At the DFT-r2SCAN level, InAs (F-43m) (in shear on (110) along [001], other stresses relaxed) shows a strain energy (at 1.4% shear strain) of 0.7 meV/atom, a strain energy (at 3.5% shear strain) of 4.2 meV/atom, a strain energy (at 7% shear strain) of 16.8 meV/atom, a strain energy (at 10.5% shear strain) of 37.8 meV/atom, a strain energy (at 14% shear strain) of 67.6 meV/atom and a strain energy (at 17.5% shear strain) of 105.9 meV/atom.